- Th2Ge2SiTe [Ama2]: r2SCAN magnetic moment 0.00 μ_B/atom